Computed values

rhombohedral barium bismuth oxide, +1.5% biaxial strain in the (11-20) plane; r2SCAN+rVV10; average in-plane stress (tensile positive): 2.000 GPa
tungstia (WO<sub>3</sub>) (P-42<sub>1</sub>m), -2.25% biaxial strain in the (100) plane; rVV10; average in-plane stress (tensile positive): -1.921 GPa
TiSnPtS<sub>6</sub> (R3), +2.4% biaxial strain in the (0001) plane; r2SCAN+D3(BJ); average in-plane stress (tensile positive): 3.319 GPa
ZnHgSeTe (P3m1), -1.5% biaxial strain in the (001) plane; rev-vdW-DF2; average in-plane stress (tensile positive): -1.207 GPa
ordered Ta<sub>0.5</sub>Nb<sub>0.5</sub>Bi (Pmm2), +2% biaxial strain in the (010) plane; rev-vdW-DF2; average in-plane stress (tensile positive): 1.592 GPa
NaAlSe2 (C2/c), -0.8% biaxial strain in the (001) plane; r2SCAN-L; average in-plane stress (tensile positive): -0.302 GPa
CdHgSTe (R3m), -3.6% biaxial strain in the (10-10) plane, other dimensions held; GGA-PBEsol; average in-plane stress (tensile positive): -4.474 GPa
Ag<sub>2</sub>AsS<sub>3</sub> (Imm2), -3% biaxial strain in the (100) plane; optB88-vdW; average in-plane stress (tensile positive): -1.805 GPa
Sn<sub>3</sub>Si<sub>4</sub>C<sub>3</sub> (R3m), +2% biaxial strain in the (0001) plane; GGA-PBEsol; average in-plane stress (tensile positive): 2.550 GPa
LaLu<sub>3</sub>O<sub>6</sub> (Pmn2<sub>1</sub>), +2% biaxial strain in the (100) plane, other dimensions held; r2SCAN meta-GGA; average in-plane stress (tensile positive): 6.366 GPa
ordered SnS₀.₂₅Se₀.₂₅Te₀.₅ (R3m, No. 160), +2.4% biaxial strain in the (11-20) plane; revPBE0; average in-plane stress (tensile positive): 1.084 GPa
InGa5Bi6 (P3m1), -3% biaxial strain in the (0001) plane; BEEF-vdW; average in-plane stress (tensile positive): -2.251 GPa
cupric molybdate-III, -4.5% biaxial strain in the (010) plane; r2SCAN meta-GGA (remark: not the ground state); average in-plane stress (tensile positive): -10.60 GPa
Ag<sub>8</sub>CuNi (Cmmm), +3% biaxial strain in the (001) plane; HISS; average in-plane stress (tensile positive): 2.311 GPa
CdZnIn<sub>4</sub>O<sub>8</sub> (R3m), +1.6% biaxial strain in the (0001) plane, other dimensions held; GGA-PBEsol; average in-plane stress (tensile positive): 5.192 GPa
CaGaH<sub>5</sub> (P2<sub>1</sub>), +1% biaxial strain in the (001) plane; SevenNet-l3i5 (machine-learned potential); average in-plane stress (tensile positive): 0.463 GPa
Y<sub>3</sub>Rh<sub>2</sub>Ag (P4/mmm), +1.5% biaxial strain in the (001) plane; GGA-PBEsol; average in-plane stress (tensile positive): 1.691 GPa
tungsten triselenide (WSe<sub>3</sub>) (Pm-3m), +2.4% biaxial strain in the (001) plane; vdW-DF-cx; average in-plane stress (tensile positive): 3.738 GPa
TiGeO<sub>4</sub> (I-4m2), -3.6% biaxial strain in the (110) plane, other dimensions held; r2SCAN meta-GGA; average in-plane stress (tensile positive): -18.38 GPa
mercury(II) selenide (HgSe) (Pnma), -2.25% biaxial strain in the (100) plane, other dimensions held; r2SCAN+D3(BJ); average in-plane stress (tensile positive): -1.913 GPa
silicon(IV) oxide (SiO<sub>2</sub>) (P2<sub>1</sub>/c), -2.4% biaxial strain in the (001) plane, other dimensions held; Vashishta (force field); average in-plane stress (tensile positive): -1.495 GPa
K3Ta2BiO9 (P-3m1), +2.25% biaxial strain in the (0001) plane, other dimensions held; r2SCAN meta-GGA; average in-plane stress (tensile positive): 8.365 GPa
PdRuF6 (R-3), +1% biaxial strain in the (0001) plane, other dimensions held; GGA-PBEsol; average in-plane stress (tensile positive): 0.631 GPa
BaAgGa<sub>3</sub> (I4mm), +2.4% biaxial strain in the (001) plane; BLYP; average in-plane stress (tensile positive): 1.116 GPa